compound & symmetry & case & functional & remark & energy of substitution [eV] \\
\hline
Hg3Zn3S5Se & P3m1 & boron-on-zinc substitution (site 3 of 3), 1/9 substitution & LDA & doubtful: it includes the strain energy of another functional's geometry & 2.70 \\
BaAgBi & P63/mmc & potassium-on-barium substitution, 1/8 substitution & PBE+D3(BJ) & doubtful: it includes the strain energy of another functional's geometry & 1.55 \\
magnesium tantalate & Pmn21 & nitrogen-on-oxygen substitution (site 4 of 4), 1/24 substitution & r2SCAN+D3(BJ) & - & 5.27 \\
β-quartz-type beryllium fluoride & - & antimony-on-beryllium substitution, 1/9 substitution & PET-OMat-S (machine-learned potential) & - & 5.33 \\
Ni2Al5 & R-3m & silicon-on-aluminum substitution (site 2 of 3), 1/20 substitution & GGA-PBE & doubtful: it includes the strain energy of another functional's geometry & 0.29 \\
L12 lanthanum tristannide & Pm-3m & cerium-on-lanthanum substitution, 1/8 substitution & GGA-PBEsol & - & 0.22 \\
TiMoN2 & P3m1 & V substituting for Mo (site 2 of 2), 1 in 8 & MACE-MPA-0 (machine-learned potential) & - & -0.84 \\
β-CdH2O2 & - & calcium-on-cadmium substitution, 1/9 substitution & rSCAN & doubtful: it includes the strain energy of another functional's geometry & -4.36 \\